MoTi2Se3Te3 in No. 156 by PBEsol+DMFT => theoretical bandgap 0.00 eV